| compound | symmetry | case | theory | remark | result |
|---|---|---|---|---|---|
| ordered In0.25Ga0.5Al0.25As | P-42m | Pb_In center, substitution level 1/4 | SCAN+rVV10 | doubtful: it includes the strain energy of another functional's geometry | substitution energy 1.67 eV |
| SiBi3O7 | P63 | - | DFT-LDA | - | density of states within about 0.4 eV of the Fermi level 0.445 states/eV per atom |
| (100) Ca2Pd2Ga surface | C2/c | 19.1 Å thin film | hybrid DFT (HSE06) | - | work function 3.15 eV |
| HfZrPtS6 | P3m1 | neutral V_S center (site 6 of 6), 36-atom simulation cell | BEEF-vdW | doubtful: the moment doesn't fit the electron count, so bands are partly filled on this k-mesh | calculated widest gap near the Fermi level 0.309 eV; calculated gap between filled and empty levels 0.000 eV |
| PdPt2Sb2 | R-3m | - | MACE-MPA-0 (machine-learned potential) | - | energy of formation -0.38 eV/atom |
| HfIrCoAl | I-4m2 | - | hybrid DFT (HSE06) | - | density of states within about 0.4 eV of the Fermi level 0.202 states/eV per atom; spin polarisation near the Fermi level 96.55 %; largest spin moment on one atom 1.586 μB |
| W3MoGe2Si6 | C2/m | Al substituting for Ge, 25% Al | optB88-vdW | - | density of states within about 0.4 eV of the Fermi level 0.206 states/eV per atom |
| TiSnS4 | P-3m1 | Al_Ti center, doped with 12.5% aluminum | rVV10 | doubtful: the moment doesn't fit the electron count, so bands are partly filled on this k-mesh | net spin moment of the cell 0.556 μB; largest spin moment on one atom 0.048 μB |
| Mg4SbAsN | Cmcm | - | r2SCAN+D4 | - | density of states within about 0.4 eV of the Fermi level 0.419 states/eV per atom |
| SrZn2Al5 | Immm | - | DFT (PBEsol) | - | lowest optical phonon at the zone centre (negative if imaginary) 84.77 cm⁻¹ |
| BaCrS2 | P4/nmm | Fe_Cr center, substitution level 1/8 | MACE-MPA-0 (machine-learned potential) | - | substitution energy 0.41 eV |
| ordered Zr0.75Ti0.25Te2 | - | As_Te center (next to 1 Ti and 2 Zr) in a sheet, substitution level 1/24 | hybrid DFT (HSE06) | - | calculated gap between filled and empty levels 0.000 eV |
| RuSe2 | C2/m | sheet, 3 layers | rVV10 | - | ionization energy 5.00 eV |
| Ba2ZnO2Cl2 | C2/m | - | DD-r2SCANH | - | calculated widest gap near the Fermi level 6.993 eV; calculated gap between filled and empty levels 6.993 eV |
| Nb4Rh | R-3m | neutral C_i center, 35-atom cell, Nb-rich growth conditions | DFT (r2SCAN) | - | defect formation energy -0.04 eV |
| AgPb2ClBr4 | C2/m | - | DFT (PBEsol) | - | volume 27.0 Å³/atom |
| Cu3AsSe4 | P-43m | Sb substituting for As, 1 in 8 | DFT-LDA | - | density of states within about 0.4 eV of the Fermi level 0.455 states/eV per atom |
| La2RhNi3Si4 | P-4m2 | neutral La_i center, 30-atom simulation cell | DFT (r2SCAN) | - | density of states within about 0.4 eV of the Fermi level 0.456 states/eV per atom |
| (100) NaAg2Cl3 surface | I4/mmm | 9.7 Å thin film | MS1 | doubtful: it includes the strain energy of another functional's geometry | surface energy 0.30 J/m2 |
| Pd5InGe | P4/mmm | Li_Pd center (12-fold site), substitution level 1/20 | DFT (PBEsol) | - | substitution energy -0.46 eV |
| Rb2ScAlF4Cl4 | I4/mmm | - | DFT-LDA | - | volume 19.9 Å³/atom |
| Rh3Pt5 | I4/mmm | - | optB86b-vdW | - | density of states within about 0.4 eV of the Fermi level 1.609 states/eV per atom |
| ordered HfS0.25Se1.5Te0.25 | P3m1 | O_Se center (site 6 of 6), substitution level 1/24 | HSE06+D3(BJ) | doubtful | density of states within about 0.4 eV of the Fermi level 0.091 states/eV per atom |
| Tl5InS4 | C2/m | ultrathin sheet, thickness 1 layer | HLE17 | - | calculated band gap 1.37 eV |